Computed values

ZrBe5 (P6/mmm) by r2SCAN -> absorption of a small sphere in water (400 to 700 nm) 13 μm²/μm³, absorption of a small sphere in water (700 to 1350 nm) 6.0 μm²/μm³
YCo3Ge2 (P6/mmm, no. 191) by r2SCAN -> volume 14.3 Å³/atom